Within r²SCAN+rVV10, the band of the Si-O stretch of OH bonded to Si (the lower in wavenumber of 2 such; 2 modes per cell) at the reacting site after the step O-Ru(C5H5)* + HCOOH → O-Ru(O2CH)* + CpH (earlier: RuCp2 binds at O-H and loses Cp as CpH) on α-cristobalite SiO2(101) with 4.9 single silanols per nm² (1.6 nm² cell) (remark: such values missed their lab check in r2SCAN+rVV10; the product may have lower forms) is found to have an intensity-weighted band centre (harmonic) of 929 cm⁻¹ and a harmonic band position after H → D exchange of 928 cm⁻¹. Within r²SCAN+rVV10, the band of the bend of CH bonded to two C and Ir (mixed with the C-C stretch of CH bonded to two C and Ir; the highest in wavenumber of 5 such; 2 modes per cell) at the reacting site before the step C5H5* + H* → CpH (earlier: CpH dissociates at a bond to H) on clean (111) surface of iridium (simulation cell of 1.0 nm²) (remark: such values missed their lab check in r2SCAN+rVV10) is found to have an intensity-weighted band centre (harmonic) of 1378 cm⁻¹ and a harmonic band position after H → D exchange of 1263 cm⁻¹. The Hᵢ–Hᵢ center in zinc-blende ZnS in F4̄3m (charge 0, D2d symmetry, local vibrational mode: the 2nd highest of 4, mainly a rattling of the whole H2 molecule, 2-fold degenerate) was studied in RPBE at r²SCAN's lattice, where its harmonic vibrational frequency (64-site supercell, single k-point) equals 756 cm⁻¹. Within PBEsol at r²SCAN's lattice, the point defect Si_Y in C-type yttrium(III) oxide (charge +2, C1 but nearly C2 symmetry, local vibrational mode: the 2nd highest of 4) (remark: its lab check passed, but had no case like this) is found to have a wave number within the harmonic approximation of 745 cm⁻¹. Within PBEsol, the band of the antisymmetric Hf-N stretch of N bonded to two C and Hf (mixed with the rock of CH3 bonded to C; rock of CH3 bonded to N; one mode per cell) at the reacting site after the step N-H* + Hf(NEtMe)4 → N-Hf(NEtMe)3* + HNEtMe on Si(100)-(2×1), with one NH2 and one H on each dimer, and every NH2 on the same side of the row (1.2 nm² cell) (remark: the product may have lower forms) is found to have a wave number (harmonic) of 549 cm⁻¹. Within r²SCAN+rVV10, the band of the symmetric C-H stretch of CH3 bonded to three Ru (one mode per cell) at the reacting site after the step InMe3 → InMe2* + Me* on bare Ru(0001) (1.0 nm² cell) (remark: such values missed their lab check in r2SCAN+rVV10; the product may have lower forms) is found to have a wave number (harmonic) of 2769 cm⁻¹, an anharmonic wavenumber estimated from a Morse potential of 2623 cm⁻¹ and a harmonic band position after H → D exchange of 1988 cm⁻¹. The band of the Si-Si stretch of SiH bonded to two Cl and Si (mixed with the symmetric Si-Cl stretch of Cl bonded to Si; motion of the slab's own bonds; one mode per cell) at the reacting site after the step SiH2Cl2(g) → SiHCl2* + H* (at the two atoms of one dimer (bare Si and bare Si)) on clean Si0.25Ge0.75(001)-2×1 (2.5 nm² cell) was studied in PBEsol (remark: the product may have lower forms), where its wave number (harmonic) equals 435 cm⁻¹. The band of the rock of CH3 bonded to Si (mixed with the antisymmetric Si-C stretch of CH3 bonded to Si; Si-C stretch of CH3 bonded to Si; the 3rd highest in wavenumber of 3 such; 2 modes per cell) at the reacting site after the step O-H* + SiMe3(NMe2) → O-SiMe3* + HNMe2 on 4H-SiC(0001) with 1 ML of OH atop the surface Si atoms (simulation cell of 1.0 nm²) was studied in r²SCAN+rVV10 (remark: an idealized termination; the product may have lower forms), where its intensity-weighted band centre (harmonic) equals 664 cm⁻¹ and its harmonic band position after H → D exchange equals 517 cm⁻¹. Within PBEsol at r²SCAN's lattice, In on Ga's site next to Si on Ga's site in beta-Ga2O3 in C2/m (charge +1, at a 6-fold site of Ga and a 4-fold site of Ga, C1 symmetry, local vibrational mode: the 3rd highest of 4, mainly a stretch of O-Si) (remark: its lab check passed, but had no case like this) is found to have a wave number within the harmonic approximation of 837 cm⁻¹. Within rev-vdW-DF2, the band of the antisymmetric Si-Cl stretch of Cl bonded to Si (one mode per cell) at the reacting site after the step N-H* + SiHCl3 → N-SiHCl2* + HCl on (0001)-oriented β-Si₃N₄ with 6.0 NH₂ and 6.0 NH surface species per nm² (simulation cell of 1.5 nm²) (remark: such values missed their lab check in r2SCAN+rVV10; the product may have lower forms; less sure, as it couples to atoms that were held) is found to have a wave number (harmonic) of 529 cm⁻¹. Within r²SCAN+rVV10, the band of the antisymmetric deformation of CH3 bonded to Si (mixed with the antisymmetric deformation of CH3 bonded to N; umbrella of CH3 bonded to N; 7 modes per cell) at the reacting site after the step SiMe3(NMe2) → SiMe3* + NMe2* on uncovered GaAs(110) (simulation cell of 1.4 nm²) (remark: the product may have lower forms) is found to have an intensity-weighted band centre (harmonic) of 1432 cm⁻¹ and a harmonic band position after H → D exchange of 1033 cm⁻¹. The band of the symmetric Mo-C stretch of C bonded to three Mo and O (one mode per cell) at the reacting site after the step CoCp(CO)2 → Co(C5H5)(CO)* + CO* on clean (110) surface of molybdenum (simulation cell of 1.1 nm²) was studied in r²SCAN+rVV10 (remark: such values missed their lab check in r2SCAN+rVV10; the product may have lower forms), where its wave number (harmonic) equals 527 cm⁻¹ and its harmonic band position after H → D exchange equals 527 cm⁻¹.